Task: estimate the DFT-r2SCAN result for ordered SrNi2Si0.5Ge0.5 [P2_1/m].
Answer: theoretical density 5.667 g/cc, avg. NN distance r_NN 2.498 Å, lattice parameter a 5.672 Å, length of lattice vector b 6.513 Å, lattice parameter c 8.102 Å and angle β between the conventional lattice vectors a and c 90.05 degrees

Q: What does HSEsol give for AgZn4In [F-43m] (remark: doubtful)?
A: The DOS near E_F (about ±0.4 eV) is 0.301 states/eV per atom.

Task: estimate the DFT-HSE06 result for the point defect Hg_Au in AuFrSe [Cmcm] (dopant: Hg, 12.5%) (remark: doubtful).
Answer: computed largest spacing between adjacent energy levels near the Fermi level 0.972 eV

Q: What does DFT-HSE06 give for SnCuSb [P3m1]?
A: The DOS near E_F (about ±0.2 eV) is 0.338 states/eV per atom and the ⟨v_F⟩ is 11.36 10⁵ m/s.

Q: What does DFT-r2SCAN give for the point defect Al_V in 1T-VSe2 (1 out of 9) (remark: doubtful: it includes the strain energy of another functional's geometry)?
A: The substitution energy E_sub is 0.7 eV.

Task: estimate the rVV10 result for a neutral Sn vacancy (site 6 of 6) in CdSn6ZnO8 [Pm] (32-atom cell, from the pure elements).
Answer: E_f 2.2 eV

Task: estimate the rMS-RPBEl result for Ni3Pd2PtMnFe [Pm] (remark: doubtful: it includes the strain energy of another functional's geometry).
Answer: enthalpy of formation -0.1 eV atom⁻¹

Q: What does DFT-HSE06 give for the (101) surface of PdAuAl4 [P4/mmm] (6.9 Å film) (remark: doubtful)?
A: The workfunction is 4.3 eV.

Q: What does DFT-PBEsol give for a neutral H interstitial in Cs2PaF7 [C2/c] (40-atom cell, from the pure elements)?
A: The E_f is 2.6 eV.

Q: What does DFT-PBEsol give for NiCo2Fe3Ge3 [Amm2]?
A: The DOS near E_F (about ±0.4 eV) is 0.923 states/eV per atom, the spin polarization near E_F is -67.21 % and the max. atomic spin moment m_s is 2.385 μB.

Q: What does DFT-HSE06 give for the (010) surface of Ba2Cu3O5 [Immm] (3.9 Å film)?
A: The DOS near E_F (about ±0.2 eV) is 0.171 states/eV per atom.

Task: estimate the SOGGA result for the point defect Sn_Ga in Ga2YLa [P4/mmm] (1 out of 16).
Answer: DOS near E_F (about ±0.4 eV) 0.519 states/eV per atom

Q: What does r2SCAN+D3(BJ)-ATM give for the neutral point defect V_Na (site 2 of 2) in TlLiNa2Cl6 [R3] (40-atom host supercell)?
A: The total magnetic moment per cell is 1 μB and the max. atomic spin moment m_s is 0.064 μB.

Task: estimate the DFT-PBEsol result for the GaIn2PSb2 (100) surface [I-4m2] (film thickness 10.9 Å).
Answer: computed band-gap energy 0.4 eV

Task: estimate the DFT-r2SCAN result for the neutral point defect Ga_Ir in Ga2IrZr [Cmcm] (32-atom host supercell).
Answer: DOS near E_F (about ±0.4 eV) 0.292 states/eV per atom

Task: estimate the DFT-r2SCAN result for GaPt2Mg [P6_3/mmc].
Answer: DOS near E_F (about ±0.2 eV) 0.321 states/eV per atom